Calculated properties

ordered HfSi0.75Ge0.25 [Pm-3m, no. 221] by MS2 (remark: doubtful: it includes the strain energy of another functional's geometry) => energy of mixing ΔE_mix (reference states: HfSi and HfGe, both in space group Fm-3m) 0.093 meV/atom